Simulation summary

Q: What does r²SCAN give for bromine at the sulfur position (site 1 of 2) in ordered CdS0.5Se0.5 (P-1, no. 2) (1 of 9 replaced) (remark: doubtful)?
A: The substitution energy is -0.4 eV.

Task: estimate the PET-MAD-S 1.6 (machine-learned potential) result for platinum at the iridium position in Sc4Ir2In (R-3m, no. 166) (1 of 8 replaced).
Answer: substitution energy -0.8 eV

Task: estimate the PET-MAD-S 1.6 (machine-learned potential) result for germanium at the silicon position (site 2 of 2) in CaZrIr4Si4 (P4/mmm, no. 123) (1 of 16 replaced).
Answer: substitution energy 0.7 eV

Q: What does mBEEF give for oxygen at the nitrogen position in pyrite-type GeN2 (Pa-3, no. 205) (1 of 16 replaced) (remark: doubtful: it includes the strain energy of another functional's geometry)?
A: The substitution energy is -1.0 eV.

Task: estimate the GGA-PBEsol result for Pb substituting for Sn (6-fold site) in Ir2PdSn4 (R-3m) (1 in 16).
Answer: substitution energy 0.7 eV

Task: estimate the HSE result for tin at the aluminum position (next to 12 Ag) in Ag7Al3 (P-1, no. 2) (1 of 9 replaced).
Answer: substitution energy 0.3 eV

Q: What does LDA give for Na substituting for Ca in CaAl2O4 (P21/m) (1 in 4) (remark: doubtful: it includes the strain energy of another functional's geometry)?
A: The substitution energy is 4.9 eV.

Task: estimate the r²SCAN result for bismuth at the aluminum position (6-fold site) in delta-Al3Ni2 (P-3m1, no. 164) (1 of 18 replaced).
Answer: substitution energy 2.8 eV